r²SCAN+rVV10 run on Y2AgTe (R-3m), neutral Ag vacancy (V_Ag), Ag-rich limit finished: formation enthalpy = 0.90 eV
DFT-HSE06 run on Ca4Te3S (P-43m) finished: theoretical energy band gap = 3.17 eV
DFT-r2SCAN run on Fe5Al3Ge2 (Cmcm) finished: formation enthalpy = -0.11 eV per atom
G₀W₀@r²SCAN run on Zn3BeTe4 (P-43m) finished: theoretical electronic energy gap Eg in the G0W0 approximation = 3.16 eV
DFT-r2SCAN run on Sc4Si2N (I4/mmm) (remark: the magnetic order is undecided) finished: maximum local moment m_max = 0.12 μB, magnetisation μ0M = 0.06 T, unsigned degree of spin polarisation at EF = 49 %, magnetic energy difference ΔE = E_other − EFM (lowest-energy other order) = 3 meV per magnetic atom
DFT-r2SCAN run on Mn15Ni16Sn (Fm-3m), (311) face finished: E_surf = 2.11 J/m^2
DFT-r2SCAN run on RhPb2 (I4/mcm) finished: theoretical energy band gap = 0.00 eV; vs experiment: band gap 0 eV (C16, a metal, no gap)
DFT-r2SCAN run on Sr6UO8 (Fm-3m) finished: K0 = 87 GPa
the study of doping limits (r²SCAN+rVV10, against HSE06's band edges) run on Mg2Cd3Se5 (I-4m2) finished: n-type pinning energy below the CBM = -0.57 eV, p-type Fermi-level pinning energy above the valence-band maximum = 0.10 eV
DFT-PBEsol run on VCrGeC (P-3m1), (01-12) face, spin polarisation off finished: E_surf = 2.11 J/m^2
r²SCANh run on Li16Tl15MgZn16S32 (P1) finished: theoretical energy band gap = 0.87 eV
rev-vdW-DF2 run on Sb(NS2)8(AsF6)7F6 (C2/m) finished: formation enthalpy = -1.47 eV per atom
DFT-r2SCAN run on bismuth triazide (Bi(N3)3) (P-1) finished: electronic contribution to the dielectric constant from r2SCAN = 4.47
DFT-r2SCAN run on L12 TiPd3, (111) face finished: E_surf = 1.70 J/m^2
DFT-r2SCAN run on Nb2W3Mo4 (I4/mmm) finished: ρ_calc = 12.78 g cm⁻³, ΔE vs. competing phases = 11 meV per atom, cohesive energy per atom = 6.67 eV per atom, electronic density of states at the Fermi level N(EF) = 0.51 per eV per atom
the study of a defect (r²SCAN+rVV10, against HSE06's band edges) run on Ag2MgGeSe4 (I-4), N on the Se site (N_Se) finished: mid-gap defect formation energy in the most favourable chemical-potential limit = 2.57 eV
r²SCANh run on LaY7V8O32 (I-4) finished: theoretical energy band gap = 4.16 eV
an optimally tuned hybrid run on S2O5F2 (P-421c) finished: theoretical energy band gap = 11.30 eV
r²SCAN+rVV10 run on Ca4CoO6 (R-3c) finished: ρ_calc = 4.00 g cm⁻³, ΔE vs. competing phases = -1 meV per atom, cohesive energy per atom = 5.55 eV per atom
the study of doping limits (r²SCAN+rVV10, against HSE06's band edges) run on BaAg2SnS4 (I222) finished: n-type pinning energy below the CBM = 0.71 eV, p-type Fermi-level pinning energy above the valence-band maximum = -0.90 eV
DFT-HSE06 run on Zn3MoN4 (Pmm2) finished: theoretical lowest direct bandgap = 2.02 eV, ρ_calc = 5.75 g cm⁻³
DFT-r2SCAN run on Hf5MnSb2 (I4/mcm) finished: atomic volume = 20.7 Å^3/atom
the study of adsorption in HSE06+D4 (starting from r²SCAN's structures) run on CeThCN (P4/mmm), (110) face finished: energy of adsorption of oxygen from D4-corrected HSE06 = -1.41 eV
Boltzmann equation in the hybrid HSE06 run on AgCd2InSe4 (I-42m), temperature: 300 finished: direction-averaged lattice thermal conductivity κ_lat at 300 K from the HSE06 phonon BTE = 3.05 W/m·K, smallest principal value of the HSE06 BTE lattice thermal conductivity tensor at 300 K = 3.02 W/m·K, max-to-min anisotropy ratio of the phonon thermal conductivity at 300 K from HSE06 BTE calculations = 1.03, average phonon linewidth-to-frequency ratio at 300 K from the Boltzmann transport equation with HSE06 = 3.68 %, fractional contribution of the wave-like channel to κph at T = 300 K (BTE, HSE06 force constants) = 3.36 %